- ordered Mg0.5Zn0.5O (Pmc2_1, No. 26), element: O: r2SCAN-L average ¹⁷O isotropic shielding 254 ppm, site-to-site variation in ¹⁷O isotropic magnetic shielding 3 ppm